Calculated properties

r²SCAN predicts that samarium orthochromite in Pnma, orthorhombic has an E_form of -3.19 eV/atom.
r2SCAN+rVV10 predicts that Ca₈CoBi₃N₃ in P4/mmm, tetragonal has an E_form of -1.09 eV/atom.